First-principles data

[DFT (r2SCAN)] 4H-carborundum, Ga_Si-C_Si associate, 4H polytype, charge -1, on the Si site with 4 C at 1.89 to 1.90 Å and the Si site with 4 C at 1.88 to 1.89 Å, atom: C with 3 Si at 1.83 to 1.84 Å and 1 Ga at 1.98 Å, 2.0 Å from the defect: ground-state Bader charge of C = -2.57 e, Bader charge difference Δq of C (defective minus pristine crystal) = 0.20 e